* amorphous In-Ga-Zn-O (In:Ga:Zn = 3:2:1), Ga atom (bonded to 4 O; 3.22 Å from the defect) at interstitial H (charge -1; as H on metal; nearest metals In at 1.7 Å, Zn at 2.8 Å, In at 3.1 Å, Ga at 3.2 Å and Ga at 3.2 Å): DFT-r2SCAN (remark: such values missed their lab check; a learned potential made the glass; usually not the lowest form at this charge) ⁷¹Ga quadrupolar coupling constant C_Q -19.1 MHz, quadrupolar asymmetry 0.78
* amorphous In-Ga-Zn-O (In:Ga:Zn = 1:1:4), Ga atom (bonded to 4 O; 3.85 Å from the defect) at an O vacancy (charge 0; the missing O was bonded to 1 In and 3 Zn; nearest metals Zn at 1.5 Å, Zn at 1.7 Å, In at 1.9 Å, Zn at 2.5 Å and Zn at 3.6 Å): HSE06 on r²SCAN geometries (remark: such values missed their lab check; a learned potential made the glass) ⁷¹Ga quadrupolar coupling constant C_Q -17.0 MHz